Calculated properties

| Crystal | Space group | Functional | Result |
|---|---|---|---|
| SnSbAs2 | Cm | r2SCAN+rVV10 | absorptive part of the interband relative permittivity at 3 eV 16; absorptive part of the interband relative permittivity at 5 eV 3.9 |
| SrZn2GaAl | I4mm | r²SCAN | absorptive part of the interband relative permittivity at 3 eV 18; absorptive part of the interband relative permittivity at 5 eV 4.3 |
| Ni2Cu | Immm | r²SCAN | absorptive part of the interband relative permittivity at 0.5 eV 62; absorptive part of the interband relative permittivity at 0.75 eV 42; absorptive part of the interband relative permittivity at 1 eV 33; absorptive part of the interband relative permittivity at 1.25 eV 31; absorptive part of the interband relative permittivity at 1.5 eV 27; absorptive part of the interband relative permittivity at 2 eV 18 |
| SmFe2Ge2 | I4/mmm | r²SCAN | absorptive part of the interband relative permittivity at 0.5 eV 30; absorptive part of the interband relative permittivity at 0.75 eV 27; absorptive part of the interband relative permittivity at 1 eV 27; absorptive part of the interband relative permittivity at 1.25 eV 26; absorptive part of the interband relative permittivity at 1.5 eV 23; absorptive part of the interband relative permittivity at 2 eV 14 |
| ZrTiInN | P-3m1 | r²SCAN | absorptive part of the interband relative permittivity at 0.5 eV 43; absorptive part of the interband relative permittivity at 0.75 eV 37; absorptive part of the interband relative permittivity at 1 eV 30; absorptive part of the interband relative permittivity at 1.25 eV 30; absorptive part of the interband relative permittivity at 1.5 eV 29; absorptive part of the interband relative permittivity at 2 eV 21 |
| CaFeSi | P4/nmm | r²SCAN | absorptive part of the interband relative permittivity at 0.5 eV 8.8; absorptive part of the interband relative permittivity at 0.75 eV 16; absorptive part of the interband relative permittivity at 1 eV 21; absorptive part of the interband relative permittivity at 1.25 eV 25; absorptive part of the interband relative permittivity at 1.5 eV 25; absorptive part of the interband relative permittivity at 2 eV 19 |
| Mn2VAl | Fm-3m | r²SCAN | absorptive part of the interband relative permittivity at 3 eV 16; absorptive part of the interband relative permittivity at 5 eV 8.1 |
| Ba3Al2Sb4 | C2/m | r2SCAN+rVV10 | absorptive part of the interband relative permittivity at 3 eV 14; absorptive part of the interband relative permittivity at 5 eV 9.1 |